DFT results

Cu3(SeO3)2Cl2 (C2/m) by HSE06 => calculated VBM–CBM gap 3.24 eV
SrPtSb-type AsBaPt by r2SCAN+rVV10 => PDOS(EF) of barium 5d orbitals per eV per atom of Ba 0.29, PDOS(EF) of platinum 5d orbitals per eV per atom of Pt 0.55, PDOS(EF) of arsenic 4s orbitals per eV per atom of As 0.030, PDOS(EF) of arsenic 4p orbitals per eV per atom of As 0.69
B3Rh4Zn (#47) by r2SCAN => formation energy -0.41 eV per atom
Ga3RuSi2Y3 (#189), Mössbauer hyperfine parameters of 99Ru by r2SCAN => Ru Mössbauer isomer shift with respect to ruthenium metal -0.36 mm/s, eQV_zz(Ru) 0.21 mm/s, Vzz(Ru) 2.67 ×10²¹ V/m², ηQ(Ru) 0.00